Calculated properties

Calculations on Cu diffusion along the Σ5 (001) twist grain boundary in fcc Rh with RPBE (remark: the same calculation in r2SCAN missed its lab check; may depend on the cell's width) yield an Em of the Cu interstitial/interstitialcy along [310] of 0.61 eV and an Em of the Cu interstitial/interstitialcy along [-130] of 0.61 eV.